Task: estimate the r²SCAN result for B3As2Sb [P3m1, #156].
Answer: lowest optical-branch frequency at the BZ center (negative for an imaginary mode) 103.1 cm-1, directionally averaged lattice thermal conductivity κ_L at 300 K 337.8 W/(m·K), 300 K lattice thermal conductivity (LTC) transverse to the c axis 412.0 W/(m·K), lattice thermal conductivity κ_L along c at 300 K 189.3 W/(m·K) and average κ_L at 300 K (isotopically pure) 415.1 W/(m·K)